| Crystal | Symmetry | Case | Theory | Remark | Result | experiment |
|---|---|---|---|---|---|---|
| antifluorite Mg2Ge | Fm-3m | - | PET-OMAD-S (machine-learned potential) | - | bulk modulus B 49 GPa | bulk modulus 54.6 GPa (Voigt average from measured stiffnesses) |
| Rb2InLuS4 | P2/m, No. 10 | on the lattice of Rb2InScS4 | r2SCAN meta-GGA | - | lowest optical phonon frequency at Γ (imaginary shown as negative) 59.62 cm⁻¹; mean electronic dielectric constant ε∞ 4.901; orientationally averaged refractive index in the long-wavelength limit 2.214 | - |
| Si2Te3S | Cm, No. 8 | - | optPBE-vdW | doubtful: the cell and its end members may not have kept one structure | alloy formation enthalpy from the Ibam parent compounds SiS2 and SiTe2 22.89 meV per atom | - |
| SrPdBi2O6 | R3, No. 146 | - | DFT (PBEsol) | doubtful: the cell is unstable against strain in DFT | C11 146.9 GPa; C12 135.1 GPa; C13 76.31 GPa; C33 107.5 GPa; C44 37.86 GPa | - |
| CuSnS3 | R-3, No. 148 | - | optB88-vdW | - | density of states within about 0.2 eV of the Fermi energy 0.690 states/eV per atom | - |
| LiBC | P-6m2, No. 187 | - | DFT (PBEsol) | - | atomic volume 7.6 A^3/atom | - |
| In3GaS3Se3 | R3, No. 146 | -3% biaxial strain in the (0001) plane | r2SCAN meta-GGA | without LO-TO splitting | highest optical phonon frequency at Γ 307 cm⁻¹ | - |
| TaNb5 | Cmmm, No. 65 | on the lattice of TaMo5 | HSE06 hybrid DFT | - | calculated energy band gap 0.00 eV | - |
| HfSn2SiO8 | Cmm2, No. 35 | - | MS0 | - | me* 0.33 m0 | - |
| CaCdO2 | Pnma, No. 62 | - | DFT-LDA | - | atomic volume 12.9 A^3/atom | - |
| Zr2MoAu | Fm-3m, No. 225 | - | DFT (PBEsol) | without LO-TO splitting | highest optical phonon frequency at Γ 194 cm⁻¹ | - |
| ZnLaPt | P4/nmm | - | HSE06 hybrid DFT | - | calculated energy band gap 0.00 eV | - |